First-principles data

compound	symmetry	case	method	result
BiGeSbTe4	I-4m2, no. 119	-	PET-OMat-S (machine-learned potential)	average volume per atom 33 Å³ per atom
Mg-Ag-Au compound Mg4Ag3Au	Im-3m, no. 229	ε_biax = -2.25% in the (001) plane, all other strains zero	GGA-PBEsol	calculated bandgap energy 0.0 eV